DFT results

Calculations on the gas-phase dissociative electron attachment e⁻ + CrF3 → CrF2⁻ + F with ωB97M-V//ωB97X-D3(BJ) (remark: not checked against measurements) yield a thermochemical threshold energy at 0 K of 3.04 eV. Calculations on the decomposition of surface-bound CH3OH to surface-bound CH3O and hydrogen adatom on Pt(111) with rev-vdW-DF2 (remark: this method missed its lab check) yield an activation barrier from the adsorbed reactant of 0.80 eV and an energy of the transition state relative to the gas-phase reactant of 0.23 eV. Calculations on the reaction C2H5* → H* + C2H4(g) (β-hydride elimination; the group's β H atom goes to a surface Ge atom that is two bonds from its site) at the two atoms of one dimer (Ge-C2H5 and Ge-H) on otherwise clean Si(001)-2×1, with its top layer of Ge (2.36 nm² cell) with HSE06-D3(BJ)//r2SCAN+rVV10 (remark: not checked against measurements; a spin crossing wasn't calculated; a state with two lone dangling bonds may have a lower, spin-polarized form) yield an activation barrier of 1.98 eV and a reverse barrier (from the adsorbed products) of 0.54 eV. Calculations on a perovskite cell of 8 CaTiO3 units with co-substitution of 2 Ca by La and 2 Ti by Al (one quasi-random cell, stress-free, space group P1, pseudocubic axes a ≤ b ≤ c, single domain at 0 K and fixed strain) with DFT (PBEsol) (remark: the same calculation in r2SCAN+rVV10 missed its lab check; the perovskite cell's tilts and polarity may come from its cation order; the cell is polar, so this may be a frozen ferroelectric's response; r2SCAN+rVV10 overestimates undoped CaTiO3's permittivity) yield a lowest principal static permittivity of 80.1, a middle principal static permittivity of 94.0 and a highest principal static permittivity of 108. Calculations on a pair of neutral C and Kr atoms in vacuum (lowest electronic state found, classical scattering by the repulsive part of the potential, by centre-of-mass energy) with scalar-relativistic ωB97M-V (remark: not checked against measurements) yield a momentum-transfer cross section (at 100 eV) of 2.58 Å², a momentum-transfer cross section (at 300 eV) of 1.43 Å², a momentum-transfer cross section (at 1000 eV) of 0.632 Å² and a momentum-transfer cross section (at 3000 eV) of 0.267 Å². With PBEsol ΔSCF on r2SCAN+rVV10 geometries, we obtain for a C atom (bonded to 3 H and Si; one of 3 alike) of intact adsorbed SiMe3(OMe) on uncovered (110) face of molybdenum (coverage 0.89 per nm²) (remark: its lab check passed, but had no case like this; the hole is probably overscreened in this small cell; a charge-transfer final state, so the main line may lie higher) a core-level C 1s binding energy (from the Fermi level, calibrated to one measured line) of 285.32 eV. With r2SCAN meta-GGA, we obtain for an ordered alloy formed by replacing 1 out of every 16 C atoms with Ga in C [#227] (neutral C15Ga cell of symmetry F-43m, in shear on (111) along [11-2], other stresses relaxed) a strain normal to the plane (at 21% shear strain) of 1.0 %, a strain normal to the plane (at 22.8% shear strain) of 1.1 %, a strain normal to the plane (at 23.6% shear strain) of 1.1 % and a strain normal to the plane (at 24.1% shear strain) of 0.9 %. With scalar-relativistic Hartree-Fock, we obtain for a single gas-phase pair of neutral Ta atoms (lowest electronic state found, spin-unrestricted) (remark: unlike r2SCAN's) a net number of unpaired spins (0.45 Å apart) of 4, a net number of unpaired spins (0.5 Å apart) of 2, a net number of unpaired spins (1.5 Å apart) of 2 and a net number of unpaired spins (1.8 Å apart) of 4. Calculations on an O atom (bonded to 1 In and 3 Zn; 2.90 Å from the defect) at interstitial H (charge -1; as H on metal; nearest metals Zn at 1.6 Å, Zn at 1.9 Å, In at 2.7 Å, Zn at 2.9 Å and Zn at 2.9 Å) in amorphous In-Zn mixed oxide with a molar In-to-Zn ratio of 1:3 with HSE06 on r2SCAN geometries (remark: such values missed their lab check; a learned potential made the glass; usually not the lowest form at this charge; includes a lasting rearrangement of the glass) yield a quadrupole coupling C_Q of ¹⁷O of 2.67 MHz. With ωB97M-V/SMD//B3LYP-D4 with 12 explicit outer waters, we obtain for the dissociation step [Ce(SO4)(H2O)7]⁺ = [Ce(SO4)(OH)(H2O)6] + H⁺ (aqueous) (ligand, in any protonation state: sulfate) (remark: this method missed its lab check; the method's mean absolute error on like measurements is 1.6 log units) a pKa at 25 °C of 10.4 and a standard Gibbs energy of reaction at 25 °C of 59.1 kJ/mol. Calculations on the Al_i defect in Al4Ca [#139] with RPBE + transition-state theory with r2SCAN vibrations (remark: the same calculation in r2SCAN missed its lab check on diffusion in compounds) yield a log10 of the defect's own diffusion coefficient in cm²/s at 300 °C (along c) of -6.8. With PBEsol on HSE06 geometries, we obtain for an O vacancy (charge +2; 0.4 Å into the amorphous Al2O3 from the interface; nearest its centre are O at 1.3 Å, In at 2.1 Å and Al at 2.2 Å) in a stack of a-Al2O3/a-InGaZnO4 stack (remark: atoms' shifts narrowly missed their lab check; one small model of the interface; includes a wider rearrangement of the stack; atoms move off their sites) an initial-state O 1s binding-energy shift caused by the defect (one atom 3.1 Å from the defect's centre) of 0.15 eV, an initial-state O 1s binding-energy shift caused by the defect (one atom 3.2 Å from the defect's centre, the lower in value of 2 sorts there) of 0.01 eV, an initial-state O 1s binding-energy shift caused by the defect (one atom 3.2 Å from the defect's centre, the higher in value of 2 sorts there) of 0.74 eV, an initial-state O 1s binding-energy shift caused by the defect (one atom 3.6 Å from the defect's centre) of 1.14 eV and an initial-state Al 2p binding-energy shift caused by the defect (one atom 3.6 Å from the defect's centre) of -0.32 eV. With transition-state theory on rev-vdW-DF2//r2SCAN+rVV10, we obtain for the reaction ZrCp(NMe2)3 → C11H22N3Zr* + H* (by C-H scission; ZrCp(NMe2)3 = (cyclopentadienyl)tris(dimethylamido)zirconium) at a full inhibitor layer of aniline (bound by aniline → C6H6N* + ½ H2; 2.0 per nm²) on clean (110) facet of W (1.48 nm² cell, gas at 10 Pa) (remark: not checked against measurements; assumes that the H is carried off; its electronic state is in doubt; with estimated vibrations) a log10 of the net rate per site in s⁻¹, ignoring competing reactions (150 °C) of -2.0, a log10 of the net rate per site in s⁻¹, ignoring competing reactions (250 °C) of -3.0 and a log10 of the net rate per site in s⁻¹, ignoring competing reactions (350 °C) of -3.6. Calculations on bond breaking in a free FeBr molecule to give neutral Fe and Br atoms with r2SCAN-D4//ωB97X-D3(BJ) (remark: not checked against measurements; includes a large, rough spin-orbit shift; a ground state's spin is unsure) yield a bond dissociation energy at 0 K of 3.31 eV. With ωB97M-V/C-PCM//B3LYP-D4, we obtain for the reaction of the HF2⁻ anion with Si(OH)3–GeH3 (model compound for SiGe) that cleaves the Si–Ge linkage in water (3 further explicit waters, etchant at 1 mol/L, associative path) (remark: this method missed its lab check; the change with temperature is unreliable; ωB97M-V's barriers for Ge and SiGe are far above those from measured etch rates) a log10 of the Eyring rate per bond in s⁻¹ (80 °C, 1 mol/L of etchant) of 4.9. Calculations on amorphous HfO2 with 7.5 oxygen atoms per nm² of its clean surface exchanged for fluorine at 2 F per O (1.20 nm² cell) with HSE06//r2SCAN+rVV10 (remark: a rebuilt layer, which a real surface needn't reach; one patch of a glass that a learned potential made; the slab may be too thin) yield a highest occupied level of the slab's upper half (relative to vacuum) of -9.70 eV and a lowest unoccupied level of the slab's upper half (relative to vacuum) of -3.95 eV. With ωB97M-V//ωB97X-D3(BJ), we obtain for the gas-phase dissociative ionization e⁻ + n-C5H12 → nBu⁺ (rearranged) + CH3 + 2 e⁻ (parent molecule: pentane) a thermochemical threshold energy at 0 K of 10.73 eV. Calculations on an O atom (bonded to 2 In and 1 Ga; 2.87 Å from the defect) at interstitial H (charge +1; as a hydroxyl; nearest metals Zn at 2.3 Å, Zn at 2.4 Å, Zn at 2.8 Å, In at 2.9 Å and Zn at 2.9 Å) in amorphous oxide with a metal composition of In:Ga:Zn = 4:2:3 with r2SCAN meta-GGA (remark: such values missed their lab check; a learned potential made the glass) yield a quadrupole coupling C_Q of ¹⁷O of 4.08 MHz and a field-gradient asymmetry η of 0.72. With LC-ωPBE-D3(BJ)/SMD//B3LYP-D4, we obtain for the oxidation of the Ge–Ge bond in the germanium cluster model GeH2F–GeH3 by peracetic acid in aqueous solution (3 further explicit waters, etchant at 1 mol/L, multistep oxidation) (remark: this method missed its lab check; in ωB97M-V/SMD it lies below a neighboring minimum, so is no barrier from that side) a Gibbs energy of the first transition state relative to the separated reactants (Ge-O forms and 2 H transfers, 25 °C) of 54.5 kJ/mol. With RPBE//rev-vdW-DF2, we obtain for MoO(NH2)(OH) on Mo/N-terminated β-Mo2N(001) (remark: the same calculation in rev-vdW-DF2 missed its lab check) a formation energy (against Mo(s), NH3(g), H2O(g) and H2(g)) of -1.57 eV. With scalar-relativistic r2SCAN, we obtain for a pair of neutral V and Pb atoms in vacuum (lowest electronic state found, spin-unrestricted) an expectation value of S² (2.2 Å apart) of 4.74 and an expectation value of S² (2.4 Å apart) of 8.79. Calculations on the reaction O-AlMe(OiPr)* + H → O-Al(OiPr)(CH2)* + H2 (hydrogen abstraction by a radical; following O-H* + AlMe2(OiPr) → O-AlMe(OiPr)* + CH4; the grafted Al is bonded to one O and one OH of the surface) on α-cristobalite SiO2(101) with 4.9 single silanols per nm² (1.63 nm² cell) with HSE06-D3(BJ)//r2SCAN+rVV10 (remark: not checked against measurements) yield an adsorption energy before reaction (negative if bound) of -0.03 eV, a reaction energy (from the separated reactants to the separated products) of -0.01 eV, a reaction energy (from the separated reactants to the adsorbed products, before desorption) of -0.12 eV and a desorption energy of the gaseous product of 0.11 eV. Calculations on a Ga atom (neighbours O at 1.86, 1.89, 1.92, 1.97 and 2.05 Å; nearest metal Ga at 2.75 Å; 4.2 Å from the defect) at interstitial H (charge 0; as H on metal; nearest metals Zn at 1.6 Å, Ga at 3.5 Å, Ga at 4.1 Å, Ga at 4.2 Å and In at 4.4 Å) in amorphous InGaZnO4 of low density (4.75 g/cm³) with HSE06 on r2SCAN geometries (remark: a learned potential made the glass; this form is never the stable one in HSE06) yield a net s spin on the atom (in its PAW sphere) of -0.002 electrons, a net p spin on the atom (in its PAW sphere) of -0.001 electrons and a net d spin on the atom (in its PAW sphere) of 0.000 electrons. Calculations on the Si–N bond-breaking reaction between HF2⁻ and Si(NH2)2-NH in the Si3N4 model ring Si(NH2)2NH(SiH2NH) under aqueous conditions (3 further explicit waters, etchant at 1 mol/L, associative path) with PBE0-D3(BJ)/SMD//B3LYP-D4 (remark: this method missed its lab check) yield a Gibbs energy of the reactant complex relative to the separated reactants (25 °C) of 24.7 kJ/mol, a Gibbs energy of the first transition state relative to the separated reactants (Si-F forms, 25 °C) of 43.0 kJ/mol, a Gibbs energy of the first intermediate relative to the separated reactants (adduct, 25 °C) of -22.7 kJ/mol, a Gibbs energy of the second intermediate relative to the separated reactants (adduct, 25 °C) of -39.9 kJ/mol and a Gibbs energy of the product complex relative to the separated reactants (25 °C) of -103.4 kJ/mol.